Simulation summary

| crystal | case | method | remark | result |
|---|---|---|---|---|
| reaction MoH2Cp2* → MoH2(cyclo[CCHCHCHCH])(Cp)* + H* on Mo(110) precovered with 11.4 H per nm² | surface cell area 1.75 nm² | r²SCAN+rVV10//rev-vdW-DF2 | the same calculation in rev-vdW-DF2 missed its lab check on clean surfaces' barriers; the barrier may be far too high, as the path may not begin at the reactant's lowest pose; the clean surface's value is doubtful | transition-state energy relative to that on the clean surface, both referenced to the gas phase 1.29 eV |
| gaseous PdCl2⁻ | doublet, anion of: palladium dichloride | ωB97X-D3(BJ) | - | zero-point energy 0.049 eV |
| amorphous Si₃N₄ film surface with NH₂ and NH site densities of 4.3 and 4.3 nm⁻², respectively | HfCl4 adsorbed on a full inhibitor layer of acetic acid (bound by AcOH + NH2* → C2H3O2* + NH3; 4.3 per nm²), less one molecule per cell,, 1.16 nm² supercell | transition-state theory on optB88-vdW//r²SCAN+rVV10 | not checked against measurements; one patch of a glass that a learned potential made; the slab has a lower form; with estimated vibrations | Arrhenius activation energy of molecular desorption at 250 °C 2.03 eV; common logarithm of k_des in s⁻¹ for the molecularly adsorbed species leaving intact at 150 °C -7.1; common logarithm of k_des in s⁻¹ for the molecularly adsorbed species leaving intact at 250 °C -2.5; common logarithm of k_des in s⁻¹ for the molecularly adsorbed species leaving intact at 350 °C 0.7 |
| amorphous InGaZnO4 | O atom (bonded to 1 In and 3 Zn at 1.96 to 2.17 Å), defect-free, quenched sample 6 | HSE06 on r²SCAN geometries | such values missed their lab check; a learned potential made the glass | ¹⁷O NMR quadrupolar coupling parameter C_Q -1.37 MHz |
| vertical heterostructure of one MoSe₂ monolayer on one polar α-In₂Se₃-type In₂S₃ monolayer | 2×2 on √3×√3 cells, rotated by 30°, the polar layer strained to fit, as the polar layer's dipole switches from away from MoSe2 to toward it | HSE06 on r²SCAN+rVV10 geometries | not checked against measurements | change in the valence band discontinuity ΔE_v (MoSe₂ minus polar layer) -1.630 eV; shift in CB offset, MoSe₂ edge minus polar-layer edge -1.646 eV; mean electrostatic potential shift Δφ at the atoms of MoSe₂ minus that at the atoms of the polar layer 1.612 V |
| HexSH adsorbed on TiN(111), with a full layer of O in the places of the next N | molecularly adsorbed at 0.68 per nm² | r²SCAN+rVV10 | an idealized termination | surface deformation energy 0.58 eV; molecular deformation energy on adsorption 0.04 eV; adsorbate-surface interaction energy E_int at the adsorbed geometry -1.36 eV; non-local dispersion part of the adsorption energy -0.50 eV |
| a-InGaZnO (In:Ga:Zn = 3:1:1) | O atom (neighbours Ga at 1.99 Å (which has 5 O), In at 2.16 Å (5 O), Ga at 2.20 Å (5 O), In at 2.38 Å (6 O)), quenched structure 2, no defects, broadening of 1 eV, energy axis shifted so the ZnO peak matches experiment | r²SCAN with half a core hole | such values missed their lab check; a learned potential made the glass | X-ray absorption onset E_onset at the O K edge (0.25 Mb criterion) 531.15 eV; centre of gravity of the oxygen K-edge X-ray absorption spectrum over 528–548 eV 538.50 eV; O K-edge XANES peak energy (peak 1 of 4) 533.4 eV; energy of the 2nd of 4 maxima in the oxygen K-edge X-ray absorption spectrum 539.1 eV; photon energy at the 3rd of 4 O K-edge absorption maxima 544.5 eV; E_peak (O K-edge XAS, peak 4 of 4) 546.7 eV |
| Cu_i in amorphous La₂Si₂O₇ | charge state q = +1, electron chemical potential at midgap, average over the cells' most stable sites | PBEsol on r²SCAN geometries | not checked against measurements; a learned potential made the glass; the glass settled further in some cells | dissolution energy relative to bulk Cu 0.84 eV; solution energy with a gas-phase Cu atom as reference -3.24 eV |
| pristine RuAl(110) | O atom (bonded to H and C, and to Ru of the surface) of intact adsorbed CF3COOH, adsorbate coverage of 1.00 per nm² | r²SCAN+rVV10 | - | r(O-H) 0.97 Å; r(O-C) 1.43 Å; O(adsorbate)-Ru(surface) bond distance 2.25 Å; height z (z = 0 at the top heavy atom of the adsorbate-free surface) 2.2 Å |
| free pair of neutral helium and cadmium atoms | lowest state found, referenced to the free atoms | scalar-relativistic PBE0 | not checked against measurements | interatomic potential at 0.7 Å 78.72 eV; interatomic potential at 0.8 Å 50.69 eV; interatomic potential at 0.9 Å 33.18 eV; interatomic potential at 1 Å 21.92 eV; interatomic potential at 1.1 Å 14.66 eV; interatomic potential at 1.2 Å 9.962 eV |
| dication [AlCl(H₂O)₅]²⁺ in water | octahedral coordination, spin singlet | B3LYP-D4/C-PCM with no outer waters | - | bond length d(Al-Cl) 2.239 Å; length of the shortest Al–OH₂ bond 1.915 Å; longest Al–water bond distance 1.935 Å |
| cubic diamond (C) | substitutional As atom, charge 0, spin 1/2, about C3v symmetry, nucleus: C with 4 C at 1.54 to 1.56 Å, 2.93 Å from the atom with the most spin, mean of 3 alike | HSE06 | the cell is far too small for this state | A(¹³C) principal value (smallest in magnitude) 26.9 MHz; intermediate-magnitude principal value of the ¹³C hyperfine tensor 27.2 MHz; largest-magnitude principal component of the carbon-13 HFC tensor 27.6 MHz; core-polarization contribution to the ¹³C isotropic hyperfine coupling constant 0.92 MHz |
| free pair of neutral aluminum and tin atoms | lowest-energy electronic state found | scalar-relativistic r²SCAN | - | energy of the next electron configuration found above the lowest at 2.2 Å separation 0.38 eV; energy of the next electron configuration found above the lowest at 2.4 Å separation 0.77 eV |
| gas-phase ion-pair formation e⁻ + B(OEt) → B⁻ + OEt⁺ (rearranged) + e⁻ | - | CCSD(T)//ωB97X-D3(BJ) | not checked against measurements | thermochemical threshold E_th(0 K) 12.25 eV |
| gas-phase dissociative ionization e⁻ + Hdmpd → CH3C(CH)CH3 + CH3CCH2⁺ + 2 e⁻ | parent molecule: 2,4-dimethyl-1,3-pentadiene | ωB97M-V//ωB97X-D3(BJ) | - | thermochemical threshold E_th(0 K) 12.06 eV |
| vacancy-compensated Sc-doped Hf₀.₇₅Zr₀.₂₅O₂ (monoclinic, P21/c) with 6.25% Sc on cation sites and 1.56% vacancies on O sites | relaxed lattice parameters and positions (zero stress), one Hf₂₃Zr₇Sc₂O₆₃ SQS, no configurational averaging | HSE06 | not checked against measurements | smallest pseudocubic lattice constant 5.138 Å; pseudocubic lattice parameter b_pc, with a_pc ≤ b_pc ≤ c_pc 5.174 Å; longest pseudocubic lattice parameter 5.303 Å |